We ran transition-state theory on RPBE with r2SCAN+rVV10's prefactor on a single Os adatom on Au(100) (remark: the same calculation in r2SCAN+rVV10 missed its lab check on barriers; the adatom is metastable, as it's lower once it enters or rearranges the surface; the prefactor is assumed, and may be tenfold off; only a scale, as the barrier is under 3 kT) and found that its rate per path of exchange with a surface atom (25 °C) is 9.9e+11 s⁻¹, its rate per path of exchange with a surface atom (100 °C) is 1.3e+12 s⁻¹, its rate per path of exchange with a surface atom (250 °C) is 1.8e+12 s⁻¹ and its rate per path of exchange with a surface atom (400 °C) is 2.1e+12 s⁻¹.

When a single Mn adatom on Ag(110) is calculated with transition-state theory on RPBE with r2SCAN+rVV10's prefactor (remark: the same calculation in r2SCAN+rVV10 missed its lab check on barriers; the prefactor is assumed, and may be tenfold off), the rate per path of exchange with a surface atom (25 °C) is 2.6e+10 s⁻¹ and the rate per path of exchange with a surface atom (100 °C) is 6.2e+10 s⁻¹.